LDA run on zirconium disulphide, free-standing 2D crystal finished: EA = 5.54 eV
PW91 run on rhombohedral ordered Sc0.75Al0.25N(11-20) slab (No. 166), 4.7 Å thick film finished: EA = 3.14 eV
PBEsol run on rhombohedral CsKPtCl3Br3(11-20) slab (No. 160), 11.2 Å thick film finished: EA = 4.99 eV
LDA run on rhombohedral BiAsSe2Te (No. 160), free-standing 2D crystal, 1-layer slab (remark: doubtful) finished: EA = 5.11 eV
HSEsol run on trigonal ordered HgS0.5Se0.5(11-20) slab (No. 156), 6.4 Å thick film finished: EA = 4.28 eV
PBE run on chalcopyrite copper indium selenide(110) slab, 8.2 Å thick film finished: EA = 4.24 eV [expt.: CuInSe2 (chalcopyrite, I-42d): electron affinity = 4.58 eV (300 K)]
HSE06@PBE run on orthorhombic ordered W0.5Mo0.5O3 (No. 26), free-standing 2D crystal, 1-layer slab (remark: doubtful) finished: EA = 7.18 eV
PBEsol run on orthorhombic Si2As2O(010) slab (No. 36), 6.3 Å thick film finished: EA = 4.10 eV
HSE06 run on marcasite-type RuSb2 (Pnnm), (010) surface, 16.7 Å film (remark: doubtful: the step to a band edge, which was taken from another method's bands, may not hold here) finished: EA = 4.72 eV
LDA run on ordered Mo0.25W0.75S2, free-standing 2D crystal finished: EA = 4.10 eV
PBE+D3(BJ) run on trigonal ordered In0.5Ga0.5Se (No. 164), free-standing 2D crystal, 2L finished: EA = 4.40 eV
WC run on cubic indium mononitride(110) slab, 8.9 Å thick film finished: EA = 4.82 eV [expt.: InN (P63mc): electron affinity = 5.8 eV (approximate)]